First-principles data

Al2In2GaP5 (space group Pm), neutral V(In) center (site 4 of 4), 40-atom cell / DFT (PBE) / average outward breathing displacement of the defect's nearest neighbours: -0.091 Å / displacement d_max of the most displaced host atom: 0.324 Å
TaWSSe3 (space group P3m1), P(S) center, 1 in 4 / DFT-LDA / density of states within about 0.4 eV of the Fermi energy: 0.395 states/eV per atom
Fe2AsI, Te(As) center in a sheet, 25% Te / DFT-LDA (remark: doubtful) / WF: 5.2 eV
(010) PbZnO2 surface (space group P2_1/m), 16.5 Å film / MACE-MPA-0+D3(BJ) (machine-learned potential) (remark: doubtful: the cells may differ in a second way, such as a distortion that only some of them made, so their differences needn't come from the stated change) / γ_surf: 0.6 J/m^2